{"compound": "pristine Al(111)", "system": "surface Al atom (bonded to 6 Al, and to B of the adsorbate; 0.3 Å above the adsorbate-free surface's top heavy atom) beside the adsorbed product of the step B2H6 → H* + B2H5* (B2H6 dissociates at its B-H bond), adsorbed at a surface density of 0.91 × 10¹⁴ per cm²", "method": "RPBE ΔSCF on r2SCAN+rVV10 geometries", "remark": "its lab check passed, but had no case like this; the product may have lower forms", "binding energy of the Al 2p3/2 photoemission line (zero at the Fermi level, calibrated using one measured line) [eV]": 72.58, "Al 2p3/2 relative binding energy (substrate line set to zero) [eV]": -0.06}